Calculated properties

According to r²SCAN+U, PtNi3O6 (space group R3) has a bulk modulus B of 195 GPa.
According to r²SCAN, L10 PdZn (space group P4/mmm) has a bulk modulus B of 162 GPa.
According to r²SCAN+rVV10, BiLa8Sb5 (space group I-4) has a bulk modulus B of 53 GPa.
At the r²SCAN level, Ba6Al5N (space group R-3c) shows a bulk modulus B of 28 GPa.
According to r²SCAN, Zn2Sr3 (space group P4/mbm) has a bulk modulus B of 22 GPa.
According to r²SCAN, RuSnSe (space group P2_1/c) has a bulk modulus B of 111 GPa.
At the r²SCAN level, Ga2Pt4La3 (space group C2/m) shows a bulk modulus B of 95 GPa.
At the r²SCAN level, YRh4Sn6 (space group I-42m) shows a bulk modulus B of 121 GPa.
According to r²SCAN+rVV10, BiAlBa2Sb (space group Pmmn) has a bulk modulus B of 30 GPa.
According to r²SCAN, ScPb4Sb3O13 (space group R3m) has a bulk modulus B of 140 GPa.
At the r²SCAN level, AgSn2 (space group I4/mcm) shows a bulk modulus B of 64 GPa.
According to r²SCAN, Sc4O4S3 (space group Amm2) has a bulk modulus B of 118 GPa.
At the r²SCAN level, Ru6CaP4 (space group P-6m2) shows a bulk modulus B of 236 GPa.
According to r²SCAN, Au2CuMg8 (space group C2/m) has a bulk modulus B of 58 GPa.
At the r²SCAN level, Ru3Ta2Ti (space group P4/mmm) shows a bulk modulus B of 254 GPa.
At the r²SCAN level, Ni9BaAs5 (space group P6_3/mmc) shows a bulk modulus B of 146 GPa.
According to r²SCAN, La2CuGa7 (space group P4mm) has a bulk modulus B of 80 GPa.
At the r²SCAN+rVV10 level, C18H16N14O2Zn (space group P-1) shows a bulk modulus B of 30 GPa.
At the r²SCAN level, Zr2Si2TeSe (space group P4mm) shows a bulk modulus B of 52 GPa.
According to r²SCAN, Zr3CBi (space group Cmcm) has a bulk modulus B of 125 GPa.
At the r²SCAN+U level, huanghoite-(Ce) (BaCeC2O6F) shows a bulk modulus B of 77 GPa.
According to r²SCAN, BeZrSi (space group P6_3/mmc) has a bulk modulus B of 145 GPa.
According to r²SCAN, Pr2Cu2O5 (space group Pbam) has a bulk modulus B of 140 GPa.
At the r²SCAN+U level, Pd2Co2O7 (space group Fd-3m) shows a bulk modulus B of 179 GPa.